Computed values

[r²SCAN] Rb2TiF6 (Fm-3m): formation energy = -3.5 eV per atom
[GGA-PBEsol] ScPb2TaO6 (Amm2): formation energy = -2.4 eV per atom
[GGA-PBEsol] Ti2Mo2Pt (I4/mmm): formation energy = -0.5 eV per atom
[HSE] tetragonal CdZnPb2As4 (I-4, #82) (remark: doubtful: it includes the strain energy of another functional's geometry): formation energy = -0.1 eV per atom